Simulation summary

r2SCAN on HSE06 geometries predicts that a vacancy–Ba defect pair (V_{O}–Ba_{Hf}) in monoclinic HfO2 (charge -3, spin 1/2, on the O site with 3 Hf at a mean 2.08 Å, about C1 symmetry, nucleus: Hf with 7 O at 2.05 to 2.24 Å, 3.49 Å from the atom with the most spin) (remark: hardly checked against measurements for such a metal; the orbital term is left out, and may be large; the isotropic part lacks core polarization) has a Hf-177 isotropic HFCC of 11.5 MHz and an axial part (A∥ − A_iso)/2 of the ¹⁷⁷Hf hyperfine tensor of 0.47 MHz. LAK on r2SCAN geometries gives a Ga atom (bonded to 5 O at 1.82 to 2.28 Å) in amorphous In-Ga-Zn-O (In:Ga:Zn = 1:2:1) (melt-quench model no. 6, without defects) (remark: such values missed their lab check; a learned potential made the glass; the sign means little, as η is near 1) a nuclear quadrupole coupling constant C_Q of ⁷¹Ga of 26.3 MHz. HSE06 on r2SCAN geometries predicts that Si (Fd-3m) with Ti on 3.12% of the Si sites (1.5×10²¹ cm⁻³) (periodic array of neutral dopants, at the undoped r2SCAN lattice, no spin-orbit coupling) (remark: not checked against measurements) has a CB group velocity divided by that of the pristine host, corrected for supercell folding and taken at the level one electron per impurity atom would reach of 0.69, a spectral weight of the unfolded conduction band at the level corresponding to one electron per dopant of 52 %, a Ti character of the conduction band at the Fermi level corresponding to one electron per dopant of 48 % and a conduction-band character from the original atom on the dopant site before substitution, at the one-electron-per-dopant Fermi level of 3.1 %. transition-state theory on r2SCAN+rVV10 predicts that the reaction La-O + H2 → La-H + H-O of one molecule with one La-O bond in vitreous La2O3 (single typical site: bond length 2.41 Å, La under attack with 7 O neighbors, departing O with 3 La neighbors and angles to the bond of 104° and 122°) (remark: not checked against measurements; a learned potential made the glass; other bonds change too; may be several orders of magnitude too high; the search is unsure in glasses with a metal; the attacked bond doesn't fully break; the product is barely a minimum; no tunnelling or back reaction) has a base-10 logarithm of the unimolecular rate constant in s⁻¹ for reaction of the pre-reactive complex at 25 °C of 6.6. binary-encounter-Bethe (BEB) theory on Hartree-Fock orbitals with an ωB97M-V threshold predicts that gaseous ZnMe2(NCMe) (name: (acetonitrile)dimethylzinc) (remark: this method missed its lab check) has a maximum total electron ionization cross section σ_max of 15.2 Å². r2SCAN molecular dynamics gives the recoil ejection of ZrF from the surface of initially bare monoclinic ZrO2(-111), then modified (O replaced by 2 F: 10.5 per nm²) (kick along the outward normal to the group ZrF as a whole with ligands that it shared with its neighbours, which has 3 Zr-O, 4 Zr-F and 1 F-Zr bonds to the surface and whose Zr lies 4.33 Å below the highest atom, 1.33 nm² cell at 0 K, one trajectory after a recoil of 19.78 eV, the departing fragment being the kicked atoms with any ligands that hung on them, less any that have broken away) (remark: may be off, as the trajectory didn't conserve energy well) a height of the departing fragment above its starting position at 278.82 fs of 6.51 Å. r2SCAN+rVV10 gives the reaction Nb-O + H2S → Nb-SH + H-O of one molecule with one Nb-O bond in amorphous Nb2O5 (at one 1.83 Å bond picked for a low product, with the attacked Nb bonded to 5 O, and the leaving O to 2 Nb at an angle of 109° to the bond) (remark: a learned potential made the glass; other bonds change too; the attacked bond doesn't fully break) a zero-point energy correction to the reaction energy (relative to the free gas and the empty glass) of 0.16 eV. transition-state theory on RPBE with r2SCAN+rVV10's prefactor gives a single Pd adatom on Ru(0001) (remark: the same calculation in r2SCAN+rVV10 missed its lab check on barriers) an adatom hop rate per path along the easy diffusion direction at 25 °C of 1.2e+10 s⁻¹ and an adatom hop rate per path along the easy diffusion direction at 100 °C of 3.2e+10 s⁻¹. PBEsol on rescaled r2SCAN geometries gives interstitial P in MoN (space group Pnma) (most stable site, P taken from P2 gas) (remark: not checked against measurements; the defect's cell may have distorted, which slightly raises its energy; the small cell strains the interstitial, raising its energy) a solution energy without ZPE correction of 3.48 eV and a solution energy with zero-point vibrational energy (ZPVE) evaluated at the r2SCAN level of 3.54 eV. r2SCAN+rVV10//rev-vdW-DF2 predicts that the reaction MoF6* → MoF5* + F* on Si-terminated tetragonal MoSi2(112) precovered with 19.4 Mo per nm² (1.24 nm² cell) (remark: the same calculation in rev-vdW-DF2 missed its lab check on clean surfaces' barriers; an adsorbed state may be short-lived; further bonds break past the saddle) has a transition-state energy relative to the adsorbed reactant of 0.08 eV. r2SCAN with HSE06 band edges + a hydrogenic model with r2SCAN's band mass predicts that In on Mg's site in MgZn7Se8 (space group F-43m) (an ordered alloy, in the growth that favours it most, with chemical potentials relative to the elements of 0 eV for In and -1.58 eV for Mg) (remark: not checked against measurements) has a formation energy at the VBM for charge state 0 of 1.12 eV. r2SCAN gives a silicon dangling bond back-bonded to three carbon atoms near the interface of SiO2 on the polar basal faces of 4H-SiC (model #3) (0.6 Å into the 4H-SiC from interface 1, the Si face, (0001), of 4H-SiC against SiO2, total charge -1, reaction: Si-H + H in a bond of the channel → bare Si + H2) (remark: one path at one site in one model; the bonds that change differ from those named; only H's modes are counted; the same calculation in HSE06 missed its lab check) a zero-point vibrational energy (ZPVE) correction to the forward barrier height, with H of -0.087 eV, a ΔZPE of the forward barrier for D of -0.062 eV, a zero-point energy correction to the reverse barrier for hydrogen of 0.046 eV, a zero-point contribution to the barrier of the back reaction with deuterium of 0.033 eV, a ZPE correction to ΔE_rxn with ordinary hydrogen (protium) of -0.134 eV and a zero-point vibrational energy (ZPVE) correction to the energy of reaction, deuterium case of -0.094 eV. HSE06 predicts that monoclinic (P21/c) HfO2 with Y on 3.12% of cation sites and H on 1.56% of anion sites (unstressed, disorder represented by a single Hf31YO63H quasirandom cell) has a mean static relative permittivity at constant strain of 16.8, a smallest principal component of the clamped static dielectric tensor of 14.2, an intermediate principal static dielectric constant (strain-clamped) of 17.3 and a maximum principal static dielectric constant, strain-clamped of 18.8. transition-state theory with Eckart tunneling on PBE0-D3(BJ)//ωB97X-D3(BJ) predicts that the gas-phase oxidative addition Pt(CH2CHCH2)2 + CH3CH2I → Pt(CH2CHCH2)2(C2H5)I (remark: the same calculation in ωB97M-V missed its lab check on rates; may be far slower at low pressure; backside and radical paths weren't searched) has a log10 of the bimolecular rate constant in cm³/(molecule·s) at 100 °C (high-pressure limit) of -31.7, a log10 of the bimolecular rate constant in cm³/(molecule·s) at 200 °C (high-pressure limit) of -28.0, a log10 of the bimolecular rate constant in cm³/(molecule·s) at 300 °C (high-pressure limit) of -25.6 and a log10 of the bimolecular rate constant in cm³/(molecule·s) at 400 °C (high-pressure limit) of -24.0. r2SCAN+rVV10 with HSE06 band edges predicts that the Ag interstitial in monoclinic As2Se3 (space group C2/m) (remark: a lower state may be missing; such peaks were too low in GaN; this method missed its lab check on levels) has an emission peak energy for radiative hole capture in charge state -3 of 0.43 eV. ωB97M-V//r2SCAN+rVV10 gives a neutral As atom on N's site in clean GaN(10-10) surface (1.32 nm² surface cell) (remark: r2SCAN+rVV10 missed its lab check) a segregation energy from the 6th layer to the outermost layer, negative when segregation is favoured of -3.15 eV, a ΔE_seg from layer 6 to layer 2, negative when the atom prefers layer 2 of -0.82 eV, a total-energy difference E_3rd layer − E_6th layer of -0.38 eV and a segregation energy from the sixth to the fourth atomic layer, negative if favourable of -0.07 eV. ωB97M-V/C-PCM//B3LYP-D4 gives the aqueous cleavage of the Si-Ge bond of Si(GeH3)(OH)2-GeH3 (a cluster model of SiGe) by water (1 further explicit water, in pure water, direct path with no adduct) (remark: this method missed its lab check) a ΔG of the reactant complex vs. separated reactants (25 °C) of 9.8 kJ mol⁻¹, a ΔG_TS1 vs. isolated reactants (Si-O forms, Si-Ge breaks, H transfer, 25 °C) of 93.7 kJ mol⁻¹, a ΔG of the intermediate vs. separated reactants (bond broken, new group bound to the center, 25 °C) of 90.9 kJ mol⁻¹, a TS2 free energy referenced to the free reactants (H-transfer step, T = 25 °C) of 92.6 kJ mol⁻¹ and a Gibbs free energy of the product complex relative to the separated reactants at 25 °C of -76.3 kJ mol⁻¹. TASK predicts that substitutional carbon (C_O) with additional hydrogen near the a-Al2O3/a-InGa3Zn2O8 heterointerface (1.8 angstroms inside the InGa3Zn2O8 (amorphous) from interface 1) (remark: one site in one model; a metastable level in HSE06; the glass itself may hold the carrier; includes a wider rearrangement of the stack; its depth differs with its charge; the same calculation in HSE06 missed its lab check) has an ε(+1/0) − E_VBM, a-InGa3Zn2O8 of 1.75 eV. PBE0-D3(BJ)/SMD//B3LYP-D4 with no outer waters predicts that the formation of [Cd(C2O4)2(H2O)2]²⁻ from [Cd(C2O4)(H2O)4] and C2O4²⁻ with release of 2 H2O in aqueous solution (ligand, in any protonation state: oxalate) (remark: the same calculation in ωB97M-V/SMD missed its lab check; the method's mean absolute error on like measurements is 10.0 log units) has a log10 of the association constant at 25 °C of 8.9. r2SCAN ΔSCF predicts that an O atom (neighbours Ga at 1.85 Å (which has 4 O), Ga at 1.90 Å (4 O), Ga at 1.92 Å (5 O); 3.09 Å from the defect) at an O vacancy holding one H (charge -1; as H on metal; the missing O was bonded to 3 Ga; nearest metals Ga at 1.8 Å, Ga at 1.8 Å, Ga at 2.6 Å, Ga at 3.4 Å and Ga at 3.5 Å) in amorphous In-Ga oxide (In:Ga = 1:5) (remark: not checked against measurements; a learned potential made the glass; metals trap two of the electrons, and in HSE06 such forms are almost never as stable as charge +1; includes a lasting rearrangement of the glass; without the cell's charged background, about 0.2 eV higher per unit of positive charge) has an oxygen 1s core-level binding energy minus its mean value in the film without defects of -0.14 eV. PBE0-D3(BJ)//ωB97X-D3(BJ) gives the gas-phase ligand exchange HfCl4 + In(CH3)3 → Hf(CH3)Cl3 + In(CH3)2Cl (remark: not checked against measurements) a 298 K enthalpy of the transition structure for elementary step 2 of 2 on the singlet PES relative to infinitely separated reactants of -22.5 kJ mol⁻¹. PBEsol ΔSCF on r2SCAN+rVV10 geometries predicts that a Cl atom (in Cl3HOW; bonded to W; one of 3 alike) of the adsorbed product of the step O-WCl4* + H2O → O-WCl3(OH)* + HCl (earlier: WCl5 binds at O-H and loses Cl as HCl) on hydroxylated α-Al2O3(0001), with 15.3 bridging OH per nm² (coverage 0.73 per nm²) (remark: not checked against measurements; the product may have lower forms) has an E_B(Cl 2p3/2) − E_B(Cl 2p3/2, Cl bonded to H in HCl gas) of -5.19 eV. rev-vdW-DF2 predicts that the loss of one O atom from adsorbed MoO2Cl2 to the Mo(110) surface, leaving MoOCl2* and O*, at an aluminum precoverage of 14.3 atoms per nm² (surface cell area 1.12 nm²) (remark: this method missed its lab check on clean surfaces' barriers) has a transition-state energy referenced to the vapour-phase reactant of -3.03 eV and a difference in gas-referenced transition-state energy between the covered and clean surfaces (covered − clean) of 1.67 eV. HSE06 gives a vacancy–N defect pair (V_{In}–N_{O}) in cubic In2O3 (In site type: 6 × O at mean 2.19 Å, spin polarization 1 μB at q = +3 and 0 μB at q = +2) (remark: it has rearranged away from the named sites; one charge is never the lowest (negative U); the same atoms are lower as another defect; such barriers missed their lab check, and real ones can be far lower) a ΔE_b for electron capture, q = +3 (classical, from potential energy curves along the configuration coordinate) of 0.36 eV. r2SCAN predicts that N migration by the interstitial mechanism in Ta2AlC (space group P63/mmc) (at the highest saddle for diffusion within the (001) plane, N next to 2 Al and 1 Ta) (remark: rough, from a coarse k-mesh) has an Ω_rel of 4.3 Å3. r2SCAN ΔSCF gives the nearest metal to an H on metal at an O vacancy holding two H (charge 0) in low-density amorphous InGaZnO4 (5.24 g/cm³) (remark: not checked against measurements; a learned potential made the glass; some sites include a lasting rearrangement of the glass) an average Ga 2p binding energy shift for 9 sites occupied by Ga, with respect to the Ga average in the defect-free film of 0.14 eV, a lowest Ga 2p binding energy shift among 9 Ga sites with respect to the Ga average in the defect-free film of -0.09 eV, a Ga 2p binding energy minus its mean over Ga atoms in the defect-free film, highest of 9 sites where the atom in question is Ga of 0.28 eV and a 1σ scatter in ΔE_B(Ga 2p) over 9 sites where the atom is Ga of 0.15 eV. r2SCAN ΔSCF gives a H–vacancy defect pair (H_{i}–V_{As}) in B3 AlAs (charge -2, atom: Al with 3 As at 2.49 to 2.61 Å and 1 Al at 2.67 Å, bonded to the defect's own Al) (remark: such values missed their lab check, which had only other elements; one k-point can split like atoms by about 0.3 eV) an E_B(Al 2p) − E_B(Al 2p, perfect crystal) of -1.37 eV, an initial-state term of ΔE_B(Al 2p) (defective minus perfect crystal) of -1.23 eV and a screening contribution to the Al 2p binding-energy shift with respect to the pristine crystal of -0.14 eV. DD-PBE0 gives a-Ga-Zn-O (Ga:Zn = 1:1) containing an O_i defect (mean value over the sites) (remark: a learned potential made the glass; not checked against measurements; it may sooner change its charge at most sites; a lower hop is often missed) a lowest single-hop barrier (charge 0, the O-O bond passes to another pair of O) of 1.53 eV. r2SCAN-D4/SMD//B3LYP-D4 predicts that Si–N hydrolysis at SiF2-NH in cyclic SiF2NH(SiH2NH)3 (silicon nitride cluster model, aq, H3PO4-assisted) (microsolvated by 3 extra waters, 1 mol/L etchant, associative route) (remark: this method missed its lab check) has a ΔG of the reactant complex vs. separated reactants (25 °C) of 19.1 kJ mol⁻¹, a ΔG‡(TS1) vs. separated reactants (Si–O formation, 25 °C) of 29.0 kJ mol⁻¹, a free energy of intermediate 1 (adduct) at 25 °C with respect to the separated reactants of 22.0 kJ mol⁻¹, a TS2 free energy referenced to the free reactants (H-transfer step, T = 25 °C) of 22.5 kJ mol⁻¹, a ΔG(IM2) relative to isolated reactants (adduct, T = 25 °C) of 8.9 kJ mol⁻¹ and a Gibbs free energy of TS3 (Si-O bond formation) relative to the separated reactants at 25 °C of 38.4 kJ mol⁻¹. HISS gives the Fe interstitial in wurtzite GaN (space group P6_3mc) (total magnetic moment 5 μB for q = +3 and 4 μB for q = +2) (remark: such values missed their lab check) a vertical luminescence energy for conduction-band electron capture, initial defect charge +3 of 3.31 eV and a Franck-Condon photoionization energy for hole release from charge +3 of 0.75 eV. r2SCAN predicts that the H interstitial in cubic ZnTe (total magnetic moment 1 μB for q = 0 and 0 μB for q = -1) (remark: one charge is never the lowest (negative U); one vibration describes it poorly; from an extrapolated curve; such values missed their lab check) has a Huang–Rhys factor in charge state 0, starting from the geometry of charge state -1 of 58. HSE06 on r2SCAN geometries predicts that an In atom (bonded to 5 O; 2.71 Å from the defect) at interstitial H (charge +1; as a hydroxyl; nearest metals In at 2.6 Å, In at 2.7 Å, Ga at 2.7 Å, In at 2.8 Å and In at 3.0 Å) in amorphous In-Ga-Zn-O (In:Ga:Zn = 2:1:2) (remark: such values missed their lab check, which had only other elements; a learned potential made the glass; the sign means little, as η is near 1) has an indium-115 quadrupolar coupling C_Q of 174 MHz.